Calculated properties

Task: estimate the r²SCAN result for ordered Si0.5Ge0.25Sn0.25 (Pmm2).
Answer: calculated smallest valence-to-conduction band gap at the same k-point 0.538 eV

Q: What does HSE give for LiCdAlTe3 (Cm)?
A: The calculated smallest valence-to-conduction band gap at the same k-point is 2.167 eV.

Q: What does B1WC give for Ba2ZnAsBi (P21/m)?
A: The calculated smallest valence-to-conduction band gap at the same k-point is 0.940 eV.

Task: estimate the DSH result for VSc2AsO8 (I-4) (uniaxial [001] strain of +2%, laterally clamped).
Answer: calculated smallest valence-to-conduction band gap at the same k-point 5.480 eV